Cd<sub>4</sub>S<sub>3</sub>Se [R-3m], P = 1.5 GPa by WC (remark: doubtful) → electronic density of states near the Fermi level (within about 0.2 eV) 0.082 states/eV per atom
WMoCo<sub>2</sub>Al<sub>4</sub> [Pmm2], biaxially strained by +1% in the (001) plane, cell otherwise fixed by GGA-PBE (remark: not the ground state) → electronic density of states near the Fermi level (within about 0.2 eV) 0.816 states/eV per atom, spin polarisation in the vicinity of the Fermi level 4.48 %, highest spin moment of any atom 1.110 μB, energy relative to the unstrained structure 3.101 meV/atom, half-trace of the in-plane stress tensor (compression negative) 3.563 GPa
CuAlSe2 [Amm2] by rev-vdW-DF2 → electronic density of states near the Fermi level (within about 0.2 eV) 0.200 states/eV per atom, ⟨v<sub>F</sub>⟩ 8.460 10⁵ m/s
RhPb2 [I4/mcm] by GGA-PBEsol → electronic density of states near the Fermi level (within about 0.2 eV) 0.521 states/eV per atom, m.p. 944.9 K